DFT results

Na2RaP2 (#139) / r2SCAN+rVV10 / number of 3p electrons per phosphorus atom in filled states: 4.5 / centroid of the occupied P 3p PDOS (E_VBM = 0): -2.22 eV
ScHfAu2Ga2 (#187) / r²SCAN / σ_abs/V for a small spherical nanoparticle in water at λ = 400–700 nm: 14 μm²/μm³ / σ_abs/V for a small spherical nanoparticle in water at λ = 700–1350 nm: 5.3 μm²/μm³